Calculated properties

- 2H-molybdenum ditelluride in P63/mmc, selenium dopant on a tellurium site (Se(Te)), in the growth that favours it most, with chemical potentials relative to the elements of -0.67 eV for Se and 0 eV for Te: r2SCAN+rVV10 with HSE06 band edges (remark: not checked against measurements) formation energy at the VBM for charge state 0 0.09 eV, energy of defect formation with the Fermi level at the gap centre 0.09 eV
- YAl3N4 in Cm, cobalt dopant on an aluminum site (Co(Al)), an ordered alloy, on the 2a site with 4 N neighbours at a mean 1.96 Å, in the growth that favours it most, with chemical potentials relative to the elements of 0 eV for Co and -2.23 eV for Al: r2SCAN with HSE06 band edges (remark: the host itself is unstable; the chemical potentials are unsure; an unsure finite-size correction; not checked against measurements) formation energy at the VBM for charge state -3 11.55 eV
- HfSiO4 in I41/amd, interstitial Ru, in the growth that favours it most, with chemical potentials relative to the elements of 0 eV for Ru: r2SCAN with HSE06 band edges (remark: a lower state may be missing; not checked against measurements) formation energy at the VBM for charge state -4 30.16 eV, energy of defect formation with the Fermi level at the gap centre 5.99 eV
- ferroelectric LiTaO3 in R3c, Zr on Li's site, in the growth that favours it most, with chemical potentials relative to the elements of -2.44 eV for Zr and -1.49 eV for Li: r2SCAN with HSE06 band edges + a polaron self-interaction correction (remark: not checked against measurements) formation energy at the VBM for charge state +2 -6.96 eV
- trigonal yttrium oxyfluoride, phosphorus dopant on an oxygen site (P(O)), in the growth that favours it most, with chemical potentials relative to the elements of -0.05 eV for P and -4.14 eV for O: r2SCAN with HSE06 band edges (remark: an unsure finite-size correction; not checked against measurements) formation energy at the VBM for charge state +5 -9.73 eV, formation energy at the VBM for charge state +4 -6.59 eV, formation energy at the VBM for charge state +3 -4.43 eV
- zinc-blende GeSi, iron interstitial defect (Fe(i)), in the growth that favours it most, with chemical potentials relative to the elements of -0.84 eV for Fe: r2SCAN with HSE06 band edges (remark: a lower state may be missing; the defect may not keep this charge in a larger cell; not checked against measurements) formation energy at the VBM for charge state +2 2.86 eV, formation energy at the VBM for charge state -1 4.17 eV
- 2H-tungsten disulphide, silver dopant on a tungsten site (Ag(W)), in the growth that favours it most, with chemical potentials relative to the elements of -0.12 eV for Ag and -2.59 eV for W: r2SCAN+rVV10 with HSE06 band edges (remark: the defect may not keep this charge in a larger cell; an unsure finite-size correction; not checked against measurements) formation energy at the VBM for charge state -4 9.66 eV
- tetragonal rutile stannic oxide, zinc dopant on a tin site (Zn(Sn)), in the growth that favours it most, with chemical potentials relative to the elements of -2.18 eV for Zn and -3.41 eV for Sn: r2SCAN with HSE06 band edges (remark: not checked against measurements) formation energy at the VBM for charge state +1 3.77 eV, formation energy at the VBM for charge state -2 6.88 eV